compound	space group	functional	volume [Å³/atom]
Sc7Pd2TeSe	Imm2, orthorhombic	DFT (r2SCAN)	21.6
LaRhPF	P4/nmm, tetragonal	DFT (r2SCAN)	16.9
YCoSi2	Cmcm, orthorhombic	DFT (r2SCAN)	16.1
Cs2CaP2O6	R-3m, rhombohedral	DFT (r2SCAN)	16.4
BaPdAlSi2	I-4m2, tetragonal	DFT (r2SCAN)	20.1
Y6Ir2Ga	Immm, orthorhombic	DFT (r2SCAN)	25.6
Ag2PdF8	C2/m, monoclinic	DFT (r2SCAN)	13.5
ScZrCo	Cmc21, orthorhombic	DFT (r2SCAN)	19.3